Compound & Space group & System & Functional & Remark & Effective mass of electrons [m_e] & measured \\
\hline
titanium dioxide(B) & - & applied [001]–[010] shear of +6.75% & PBEsol & - & 2.05 & unstrained TiO2 (anatase, I41/amd): electron mass 1 m_e (single crystal) \\
SrTa2O6 & C2/m & - & PBEsol & - & 1.11 & - \\
Li4In2Al2Se3S5 & P1 & - & PBEsol & - & 0.31 & - \\
C6HBr2N3O6 & C2 & - & r2SCAN+rVV10 & doubtful & 3.76 & - \\
CdZnTe2 & Pna21 & -3.6% uniaxial strain along [001] & r2SCAN & - & 0.11 & - \\
KCN & R3m & - & LDA & - & 0.83 & - \\
SnBr2O3S2 & P3121 & - & TM & - & 1.33 & - \\
Pb2ZnWO6 (lead zinc tungstate) & I4/m & - & r2SCAN & - & 1.48 & - \\